Calculated properties

crystal & symmetry & case & theory & result \\
\hline
W$_5$SiB$_2$ & I4/mcm & - & r²SCAN & volume 12.6 A^3/atom \\
W$_4$Tc & I4/m & - & r²SCAN & volume 15.6 A^3/atom \\
CsBaH3 & P4/mbm & - & LDA & TD-DFT optical penetration depth δ$_p$ at λ = 30.4 nm 110.1 nm; TD-DFT optical penetration depth δ$_p$ at λ = 58.4 nm 15.1 nm; TDDFT reflectance at 30.4 nm 0.28 %; TDDFT reflectance at 58.4 nm 4.0 %; optical penetration depth at 30.4 nm divided by that at 58.4 nm 7.3 \\
CuGeSe$_2$Br & Pmn2$_1$ & - & r2SCAN+D4 & volume 24.8 A^3/atom \\
KBeF$_3$ & Pnma & - & r2SCAN+rVV10 & magnetic moment per atom 0.00 μB per atom \\
Mg2RhGe2 & P4/mbm & - & r²SCAN & volume 17.0 A^3/atom \\
CsTlI3 & R-3 & - & r2SCAN+rVV10 & volumetric mass density 5.13 g/cm3; energy relative to competing phases 43 meV per atom; cohesive energy E$_c$ 2.49 eV per atom \\
BaPtAs2 & Cmcm & - & PBEsol & ratio of the largest to the smallest principal resistivity 4.00; smallest principal value of the phonon-limited resistivity tensor at 300 K 22.62 μΩ-cm; resistivity of a square wire of width 8 nm at 300 K 32.7 μΩ-cm; Drude relaxation time at 300 K 9.2 fs; plasma frequency (PBEsol) 4.03 eV; ρ$_{ph}$(77 K) from Ziman's resistivity formula 6.29 μΩ-cm \\
Ba$_4$Ti$_3$O$_{10}$ & Fmm2 & - & r²SCAN & static dielectric constant 36.7 \\
KCd4P3 & R-3m & temperature: 300 & PET-OMAD, anharmonic (SCPH), static frequency at 300 K (on a structure that the potential relaxed and DFT didn't) & static frequency of the lowest Γ-point optical phonon at 300 K from SCPH with a machine-learned potential 39 cm^-1 \\
NaNbF6 & Fm-3m & - & r2SCAN+rVV10 & computed energy band gap 6.16 eV \\
ThCuSi & P$\bar{6}$m2 & - & r²SCAN & volume 20.2 A^3/atom \\